First-principles data

Task: estimate the band alignment (HSE06, as a correction to r2SCAN+rVV10) result for the (001) SrSeO3 surface (P2_1/m) (remark: about 0.4 eV less on a face of like energy).
Answer: HSE06 conduction band offset relative to CdTe for the most stable surface 2.70 eV